Computed values

Crystal & Symmetry & Theory & Result \\
\hline
InNi$_2$CuSb & P3m1 & r2SCAN & mass per unit volume 8.787 g cm⁻³; nearest-neighbor distance averaged over all atoms 2.529 angstrom; a 4.168 angstrom; unit-cell edge length c 5.244 angstrom; mean distance d$_{avg}$ of the 11 nearest atoms from the Cu site 2.753 angstrom \\
TiAg$_3$NaS$_4$ & P$\bar{4}$3m & r2SCAN & m$_h$* (harmonic average over directions) 0.710 m_e \\